First-principles data

With HSE06 on r2SCAN geometries, we obtain for an H atom (neighbours Ga at 1.54 Å (which has 3 O); nearest O at 2.26 and 2.53 Å) at an O vacancy with one H 3.9 Å away (charge 0; as H on metal; the missing O was bonded to 1 In and 2 Ga; the metals nearest to the vacant site are Ga at 1.4 Å, In at 2.2 Å, In at 2.5 Å, In at 2.6 Å and In at 3.6 Å) in non-crystalline In-Ga oxide of metal composition In:Ga = 3:1 (remark: not checked against measurements; a learned potential made the glass; this form is never the stable one in HSE06) a ¹H isotropic hyperfine coupling constant of 14.5 MHz, a smallest-magnitude principal value of the ¹H hyperfine tensor of 13.0 MHz, a principal value of A(¹H) with the second-largest magnitude of 13.9 MHz and a largest-magnitude principal value of the ¹H hyperfine tensor of 16.6 MHz.
Calculations on an H atom (neighbours Zn at 1.74 Å (which has 3 O), In at 1.93 Å (5 O); nearest O at 2.46 and 2.49 Å) at an O vacancy holding one H (charge 0; as H on metal; the missing O was bonded to 2 In and 1 Zn; nearest metals In at 1.9 Å, Zn at 2.0 Å, In at 2.5 Å, Ga at 3.3 Å and In at 3.5 Å) in In-Ga-Zn oxide (amorphous, 3:1:1 metal atomic ratio) with r²SCAN (remark: not checked against measurements; a learned potential made the glass; it may ionize in a larger cell; this form is never the stable one in HSE06) yield a ¹H isotropic hyperfine coupling constant of 81.2 MHz, a smallest-magnitude principal value of the ¹H hyperfine tensor of 78.2 MHz, a principal value of A(¹H) with the second-largest magnitude of 78.6 MHz and a largest-magnitude principal value of the ¹H hyperfine tensor of 86.6 MHz.
With HSE06 on r2SCAN geometries, we obtain for an H atom (neighbours Zn at 1.73 Å (which has 4 O), In at 1.84 Å (5 O); nearest O at 2.42 and 2.50 Å) at an O vacancy with one H 2.3 Å away (charge 0; as H on metal; the missing O was bonded to 2 In and 1 Ga; the metals nearest to the vacant site are Ga at 1.6 Å, In at 1.9 Å, In at 3.3 Å, In at 3.4 Å and Ga at 3.6 Å) in In-Ga-Zn oxide (amorphous, 2:3:1 metal atomic ratio) (remark: not checked against measurements; a learned potential made the glass; this form is never the stable one in HSE06) a ¹H isotropic hyperfine coupling constant of 32.6 MHz, a smallest-magnitude principal value of the ¹H hyperfine tensor of 29.5 MHz, a principal value of A(¹H) with the second-largest magnitude of 30.4 MHz and a largest-magnitude principal value of the ¹H hyperfine tensor of 37.9 MHz.
With r²SCAN, we obtain for an H atom (no metal; nearest O at 2.59 and 3.43 Å; H at 0.747 Å) at an O vacancy with two H 3.0 Å away (charge +1; as H2; the missing O was bonded to 1 Ga and 2 Zn; the metals nearest to the vacant site are Ga at 1.8 Å, Zn at 2.6 Å, Zn at 2.8 Å, In at 3.1 Å and Ga at 3.7 Å) in reduced-density amorphous InGaZnO4 (ρ = 4.75 g cm⁻³) (remark: not checked against measurements; a learned potential made the glass; the structure isn't a minimum in HSE06; this form is never the stable one in HSE06) a ¹H isotropic hyperfine coupling constant of 3.7 MHz, a smallest-magnitude principal value of the ¹H hyperfine tensor of 2.3 MHz, a principal value of A(¹H) with the second-largest magnitude of 2.8 MHz and a largest-magnitude principal value of the ¹H hyperfine tensor of 6.0 MHz.
Calculations on an H atom (neighbours Zn at 1.67 Å (which has 3 O), In at 2.14 Å (5 O); nearest O at 2.39 and 2.71 Å) at an O vacancy with one H 2.0 Å away (charge 0; as H on metal; the missing O was bonded to 3 In and 1 Zn; the metals nearest to the vacant site are In at 1.9 Å, Ga at 1.9 Å, In at 2.5 Å, In at 3.0 Å and Zn at 3.0 Å) in amorphous In-Ga-Zn oxide (In:Ga:Zn = 4:1:1) with HSE06 on r2SCAN geometries (remark: not checked against measurements; a learned potential made the glass; the structure isn't a minimum in HSE06; it may ionize in a larger cell; this form is never the stable one in HSE06) yield a ¹H isotropic hyperfine coupling constant of 85 MHz, a smallest-magnitude principal value of the ¹H hyperfine tensor of 81.0 MHz, a principal value of A(¹H) with the second-largest magnitude of 82.0 MHz and a largest-magnitude principal value of the ¹H hyperfine tensor of 90.0 MHz.
With HSE06 on r2SCAN geometries, we obtain for an H atom (neighbours Ga at 1.72 Å (which has 4 O), In at 1.84 Å (4 O); nearest O at 2.38 and 2.42 Å) at an O vacancy with one H 3.9 Å away (charge 0; as H on metal; the missing O was bonded to 1 In and 2 Ga; the metals nearest to the vacant site are Ga at 1.8 Å, In at 1.8 Å, Ga at 2.3 Å, In at 3.3 Å and Ga at 3.5 Å) in non-crystalline In-Ga oxide of metal composition In:Ga = 1:5 (remark: not checked against measurements; a learned potential made the glass; this form is never the stable one in HSE06) a ¹H isotropic hyperfine coupling constant of 2.4 MHz, a smallest-magnitude principal value of the ¹H hyperfine tensor of 1.6 MHz, a principal value of A(¹H) with the second-largest magnitude of 1.8 MHz and a largest-magnitude principal value of the ¹H hyperfine tensor of 4.0 MHz.
With r²SCAN, we obtain for an H atom (neighbours Zn at 1.64 Å (which has 3 O), In at 2.15 Å (4 O); nearest O at 2.78 and 2.79 Å) at an O vacancy holding one H (charge 0; as H on metal; the missing O was bonded to 2 In and 2 Zn; nearest metals In at 1.9 Å, Zn at 2.2 Å, In at 2.3 Å, Zn at 2.3 Å and In at 3.3 Å) in In-Ga-Zn oxide (amorphous, 4:2:3 metal atomic ratio) (remark: not checked against measurements; a learned potential made the glass; this form is never the stable one in HSE06) a ¹H isotropic hyperfine coupling constant of 109 MHz, a smallest-magnitude principal value of the ¹H hyperfine tensor of 107 MHz, a principal value of A(¹H) with the second-largest magnitude of 108 MHz and a largest-magnitude principal value of the ¹H hyperfine tensor of 113 MHz.
With HSE06 on r2SCAN geometries, we obtain for an H atom (neighbours Zn at 1.67 Å (which has 3 O), In at 2.22 Å (4 O); nearest O at 2.82 and 2.96 Å) at an O vacancy holding one H (charge 0; as H on metal; the missing O was bonded to 2 In and 1 Zn; nearest metals Zn at 2.0 Å, In at 2.1 Å, In at 2.6 Å, Zn at 2.8 Å and Zn at 3.0 Å) in non-crystalline In-Zn oxide of metal composition In:Zn = 1:5 (remark: not checked against measurements; a learned potential made the glass; it may ionize in a larger cell; this form is never the stable one in HSE06) a ¹H isotropic hyperfine coupling constant of 126 MHz, a smallest-magnitude principal value of the ¹H hyperfine tensor of 120 MHz, a principal value of A(¹H) with the second-largest magnitude of 122 MHz and a largest-magnitude principal value of the ¹H hyperfine tensor of 136 MHz.
Calculations on an H atom (neighbours Ga at 1.54 Å (which has 3 O), Ga at 1.93 Å (4 O); nearest O at 2.38 and 2.50 Å) at an O vacancy with one H 2.9 Å away (charge 0; as H on metal; the missing O was bonded to 3 Ga; the metals nearest to the vacant site are Ga at 1.4 Å, Ga at 1.8 Å, Ga at 2.6 Å, Ga at 3.4 Å and Ga at 3.5 Å) in amorphous Ga2O3 with r²SCAN (remark: not checked against measurements; a learned potential made the glass; this form is never the stable one in HSE06) yield a ¹H isotropic hyperfine coupling constant of 2.8 MHz, a smallest-magnitude principal value of the ¹H hyperfine tensor of 1.2 MHz, a principal value of A(¹H) with the second-largest magnitude of 1.6 MHz and a largest-magnitude principal value of the ¹H hyperfine tensor of 5.5 MHz.
With LAK on r2SCAN geometries, we obtain for an H that isn't a hydroxyl's at an O vacancy holding one H (charge 0; with one electron trapped on metals) in amorphous In-Ga-Zn oxide (In:Ga:Zn = 10:1:1) (remark: not checked against measurements; a learned potential made the glass; such forms are almost never the stable ones; most sites may ionize in a larger cell; some sites have a separate and much higher structure than the next lower charge's) an average isotropic ¹H hyperfine coupling constant over 6 sites of 71 MHz, a lowest ¹H Fermi contact hyperfine coupling among 6 sites of 10 MHz, a ¹H Fermi contact hyperfine coupling (highest of 6 sites) of 277 MHz and a 1σ(A_iso) for ¹H over 6 sites of 102 MHz.
Calculations on an H that isn't a hydroxyl's at an O vacancy holding one H (charge 0; with one electron trapped on metals) in In-Ga-Zn oxide (amorphous, 1:3:2 metal atomic ratio) with r²SCAN (remark: not checked against measurements; a learned potential made the glass; such forms are almost never the stable ones; some sites may ionize in a larger cell; some sites have a separate and much higher structure than the next lower charge's) yield a ¹H A_iso, averaged over the 7 sites where it is bonded to 1 Ga and 1 Zn of 74 MHz and a ¹H A_iso, averaged over the 3 sites where it is bonded to 1 In and 1 Ga of 108 MHz.
Calculations on an H atom (neighbours In at 1.82 Å (which has 6 O), In at 2.24 Å (4 O), In at 2.26 Å (5 O); nearest O at 2.27 and 2.41 Å) at an O vacancy with one H 2.3 Å away (charge 0; as H on metal; the missing O was bonded to 3 In; the metals nearest to the vacant site are In at 1.9 Å, In at 2.1 Å, In at 2.2 Å, In at 2.9 Å and In at 3.3 Å) in non-crystalline In-Zn oxide of metal composition In:Zn = 5:1 with r²SCAN (remark: not checked against measurements; a learned potential made the glass; it may ionize in a larger cell; this form is never the stable one in HSE06) yield a ¹H isotropic hyperfine coupling constant of 94.2 MHz, a smallest-magnitude principal value of the ¹H hyperfine tensor of 91.7 MHz, a principal value of A(¹H) with the second-largest magnitude of 92.6 MHz and a largest-magnitude principal value of the ¹H hyperfine tensor of 98.3 MHz.
Calculations on an H atom (no metal; nearest O at 2.75 and 2.83 Å; H at 0.746 Å) at an O vacancy with two H 2.3 and 2.4 Å away (charge +1; as H2; the missing O was bonded to 3 Ga; the metals nearest to the vacant site are Ga at 1.7 Å, Ga at 2.6 Å, Ga at 2.8 Å, Ga at 2.9 Å and Ga at 3.4 Å) in non-crystalline Ga-Zn oxide of metal composition Ga:Zn = 5:1 with r²SCAN (remark: not checked against measurements; a learned potential made the glass; this form is never the stable one in HSE06) yield a ¹H isotropic hyperfine coupling constant of 3.3 MHz, a smallest-magnitude principal value of the ¹H hyperfine tensor of 0.4 MHz, a principal value of A(¹H) with the second-largest magnitude of 1.6 MHz and a largest-magnitude principal value of the ¹H hyperfine tensor of 7.8 MHz.
Calculations on an H atom (neighbours In at 1.93 Å (which has 5 O), In at 2.05 Å (4 O); nearest O at 2.56 and 2.58 Å) at an O vacancy with one H 2.2 Å away (charge 0; as H on metal; the missing O was bonded to 2 In and 1 Ga; the metals nearest to the vacant site are Ga at 1.7 Å, In at 2.0 Å, In at 2.4 Å, Ga at 3.4 Å and Zn at 3.5 Å) in In-Ga-Zn oxide (amorphous, 3:1:2 metal atomic ratio) with r²SCAN (remark: not checked against measurements; a learned potential made the glass; this form is never the stable one in HSE06) yield a ¹H isotropic hyperfine coupling constant of 125 MHz, a smallest-magnitude principal value of the ¹H hyperfine tensor of 120 MHz, a principal value of A(¹H) with the second-largest magnitude of 121 MHz and a largest-magnitude principal value of the ¹H hyperfine tensor of 132 MHz.
With LAK on r2SCAN geometries, we obtain for an H atom (neighbours In at 1.78 Å (which has 4 O), In at 2.12 Å (4 O), Zn at 2.19 Å (4 O); nearest O at 2.26 and 2.66 Å) at an O vacancy with one H 2.5 Å away (charge 0; as H on metal; the missing O was bonded to 1 In, 1 Ga and 2 Zn; the metals nearest to the vacant site are Ga at 1.8 Å, Zn at 2.1 Å, In at 2.4 Å, Zn at 2.5 Å and Ga at 3.3 Å) in amorphous In-Ga-Zn oxide (In:Ga:Zn = 1:1:4) (remark: not checked against measurements; a learned potential made the glass; this form is never the stable one in HSE06) a ¹H isotropic hyperfine coupling constant of 39.8 MHz, a smallest-magnitude principal value of the ¹H hyperfine tensor of 38.1 MHz, a principal value of A(¹H) with the second-largest magnitude of 38.5 MHz and a largest-magnitude principal value of the ¹H hyperfine tensor of 42.7 MHz.